## amorphous SiO2 film surface with an areal OH density of 4.1/nm², reaction [C2H3O2]* + Hf(OtBu)4 → OtBu* + [C2H3O2]Hf(OtBu)3 (Hf(OtBu)4 = tetrakis(tert-butoxo)hafnium) at a full inhibitor layer of acetic acid (bound by AcOH + OH* → C2H3O2* + H2O; 3.4 per nm²), less one molecule per cell,, cell footprint 1.45 nm², gas pressure set to 10 Pa
transition-state theory on ωB97M-V//r²SCAN+rVV10 results
remark: not checked against measurements; one patch of a glass that a learned potential made; the slab has a lower form; with estimated vibrations
base-10 logarithm of the unimolecular rate constant from the adsorbed state in s⁻¹ at 250 °C: 5.9

## amorphous Si3N4 with 4.3 NH2 and 4.3 NH per nm², carrying the product of N-H* + Ru(C6H6)(chd) → N-Ru(C6H6)(chd·H)*, reaction Ru(C6H6)(chd·H)* + H2 → RuH(C6H6)(chd·H)* + H* (with that H on an atom that held the fragment), cell footprint 1.16 nm², gas pressure set to 10 Pa
transition-state theory on optB88-vdW//r²SCAN+rVV10 results
remark: not checked against measurements; a lower path may exist; its edge-sharing tetrahedra may be unusually reactive; one patch of a glass that a learned potential made; the precursor's own reaction is doubtful; the slab has a lower form; with estimated vibrations
base-10 logarithm of the unimolecular rate constant from the adsorbed state in s⁻¹ at 250 °C: 7.2